Computed values

isolated slab with 10 metal-atom layers built from bulk P21/c ZrO₂ in the (011) orientation, bare by LDA on r2SCAN+rVV10 geometries (remark: not checked against measurements) → surface energy γ (mean of both faces) 1.69 J/m^2, relative energy with the bulk monoclinic (P21/c) phase set to zero 400.5 meV per cation, magnitude of the vacuum potential step across the slab 0.00 eV